Simulation summary

## LaZnPO(100) (P4/nmm, no. 129), 12.0 Å thick film
BEEF-vdW results
calculated minimum direct band gap: 1.242 eV
lab value: bulk LaZnPO (P4/nmm): band gap 1.5 eV (approximate)

## Rb4Hg2O(010) (C2/m, no. 12), 10.6 Å thick film
r2SCAN results
average DOS within approximately ±0.2 eV of the Fermi level: 0.527 states/eV per atom

## PdSn4(100) (P4/nbm, no. 125), 12.9 Å thick film
HSE06 results
remark: doubtful: it includes the strain energy of another functional's geometry
surface energy: 0.71 J/m^2

## HfTeSe4 (P2/m, no. 10), sheet, 2 monolayers
HSE06+D3(BJ) results
remark: doubtful
effective mass of electrons: 0.18 m0

## BaMgAg (P4/nmm, no. 129)
HSE12s results
average DOS within approximately ±0.2 eV of the Fermi level: 0.809 states/eV per atom

## SnS(010) (P2_12_12_1, no. 19), 14.8 Å thick film
r2SCAN results
EA: 3.84 eV
lab value: SnS (Pnma): electron affinity 3.65 eV (single crystal, 300 K, XPS and IPES)

## V11W2 (R-3m, no. 166), neutral vacant tungsten site, periodic cell with 52 atoms
SG4 results
average DOS within approximately ±0.4 eV of the Fermi level: 1.127 states/eV per atom

## HgZnSSe(110) (P222_1, no. 17), 16.3 Å thick film
WC results
remark: doubtful: it includes the strain energy of another functional's geometry
surface energy: 0.26 J/m^2

## Hf2RuAu6(100) (C2/m, no. 12), 12.0 Å thick film
r2SCAN+SOC results
calculated E_gap: 0.00 eV

## Ag2Zn3Ga2 (C2/m), (001) surface, 19.6 Å film
PBEsol results
WF: 4.39 eV

## Ba2CuGa3Al4 (C222)
r2SCAN results
lattice parameter a: 6.340 Å
unit-cell parameter b: 6.350 Å
unit cell dimension c: 10.99 Å

## MoVC2 (P-3m1), (10-10) surface, 5.0 Å film
PBEsol results
average DOS within approximately ±0.2 eV of the Fermi level: 0.458 states/eV per atom

## Cu3TaSe2Te2 (Cmm2, no. 35), zinc substituting for copper (site 2 of 2), substituted fraction x = 1/12
HSE06 results
calculated maximum gap around the Fermi energy: 1.805 eV
calculated occupied-unoccupied gap: 0.000 eV

## Al2Se3(110) (Imm2, no. 44), 7.3 Å thick film
HSE06 results
surface energy: 0.41 J/m^2

## TiTe2 (P6_3mc, no. 186), sheet, 1-layer
rVV10 results
cleavage energy E_cl: 0.44 J/m^2

## MoMnFeGa (F-43m, no. 216)
r2SCAN results
remark: without LO-TO splitting
highest Γ-point phonon frequency: 303 1/cm

## TaPt4Zn3 (P4/mmm, no. 123), gallium substituting for zinc (site 2 of 2), dopant: Ga, 8.33%
r2SCAN results
average DOS within approximately ±0.4 eV of the Fermi level: 0.320 states/eV per atom

## Au5Zn2(001) (C2/c, no. 15), 3.7 Å thick film
PBEsol results
surface energy: 1.10 J/m^2

## TiAl3 (I4/mmm, no. 139), tantalum substituting for aluminum (site 5 of 5), dopant: Ta, 8.33%
r2SCAN results
average DOS within approximately ±0.4 eV of the Fermi level: 0.414 states/eV per atom

## LaRu2GeN (Cmcm, no. 63), neutral vacant germanium site, periodic cell with 30 atoms
r2SCAN results
average DOS within approximately ±0.4 eV of the Fermi level: 0.598 states/eV per atom

## Pb5ZnS5Te (P1, no. 1), neutral vacant sulfur site (site 1 of 5), 24-atom supercell, referenced to the pure elements
PBEsol results
E_f: 1.97 eV

## In6AsSb5 (P4mm, no. 99), neutral arsenic-on-antimony antisite defect (site 2 of 5), periodic cell with 24 atoms
HSE06 results
average DOS within approximately ±0.4 eV of the Fermi level: 0.349 states/eV per atom

## PtPdCu2(110) (Fm-3m, no. 225), 6.3 Å thick film
r2SCAN results
surface energy: 1.72 J/m^2

## PtCu2 (P-3m1, no. 164)
r2SCAN+D3(BJ)-ATM+SOC results
heat of formation: -0.08 eV/atom